Calculated properties

| crystal | space group | system | functional | calculated largest energy gap near the Fermi level [eV] | calculated E_LUMO − E_HOMO [eV] |
|---|---|---|---|---|---|
| Zn3SSeTe | Imm2, #44 | substitutional I impurity at the Se site, 1 of 5 replaced | DFT-PBEsol | 1.007 | 0.000 |